First-principles data

transition-state theory on optB88-vdW//r2SCAN+rVV10 predicts that the reaction [C5H9O2]* + MoO2Cl2 → Cl* + [C5H9O2]MoO2Cl at a full inhibitor layer of pivalic acid (bound by tBuCOOH + OH* → C5H9O2* + H2O; 2.8 per nm²) on amorphous SiO2 with 4.1 OH per nm² (1.45 nm² cell, gas at 10 Pa) (remark: not checked against measurements; one patch of a glass that a learned potential made; the slab has a lower form; with estimated vibrations) has a log10 of the site-normalized net reaction rate in s⁻¹ at 250 °C, with competing channels neglected of -11.2, a log10 of the site-normalized net reaction rate in s⁻¹ at 400 °C, with competing channels neglected of -8.9 and a log10 of the site-normalized net reaction rate in s⁻¹ at 550 °C, with competing channels neglected of -7.3.